Crystal & Symmetry & System & Theory & Remark & Result \\
\hline
interstitial N impurity in the subsurface of Rh(211) (stepped) & - & weakest-bound N at 9.9 atoms/nm² (7/cell), most stable site at 2.15–4.3 Å depth, others still adsorbed & BEEF-vdW on rescaled rev-vdW-DF2 geometries & the same calculation in rev-vdW-DF2 missed its lab check on pure metals; metastable, as a structure with another adatom moved lies lower; reference state: metastable, as a structure with two adatoms bonded lies lower & energy with respect to surface-adsorbed N 0.47 eV \\
wolfram (W) & Im$\bar{3}$m & ordered Al-for-W substitution (1 per 16 W sites), charge-neutral W$_{15}$Al cell with Pm-3m symmetry & RPBE & - & average lattice parameter a referred to the host unit cell 3.189 Å \\
a-In-Ga-O (cation ratio In:Ga = 1:2) & - & O atom (bonded to 1 In and 2 Ga; 2.99 Å from the defect) at interstitial H (charge -1; as H on metal; nearest metals Ga at 1.5 Å, Ga at 2.8 Å, Ga at 3.0 Å, Ga at 3.3 Å and In at 3.4 Å) & r²SCAN & such values missed their lab check; a learned potential made the glass; usually not the lowest form at this charge & oxygen-17 quadrupolar coupling C_Q 5.68 MHz; electric-field-gradient (EFG) asymmetry η 0.28 \\
product complex of the gas-phase abstraction Rh(Me-amd)(CO)2 + O → Rh(CH3NC(CH2)NCH3)(CO)2 + OH & - & triplet; Me-amd: N,N'-dimethylacetamidinate & ωB97X-D3(BJ) & - & ΔS(298 K, 1 bar) relative to separated reactants -119.6 J/(mol K); Rh–O distance for the extra bond between the two reactants 2.14 Å; Mayer bond order of the additional Rh–O bond between the two reactants 0.84; q$_{Hirshfeld}$ (first reactant fragment) 0.45 e; total spin population on the atoms of the first reactant 1.73 \\